Calculated properties

Zn3HgSeTeS2 in Pmm2 by LAK (remark: doubtful: it includes the strain energy of another functional's geometry) -> excess enthalpy over a mechanical mixture of Pmm2 HgZn3SeTe3 and Pmm2 HgZn3SeS3 22.32 meV per atom
Zn3HgSeTe2S in Pm by WC (remark: doubtful: it includes the strain energy of another functional's geometry) -> excess enthalpy over a mechanical mixture of Pmm2 HgZn3SeTe3 and Pmm2 HgZn3SeS3 15.61 meV per atom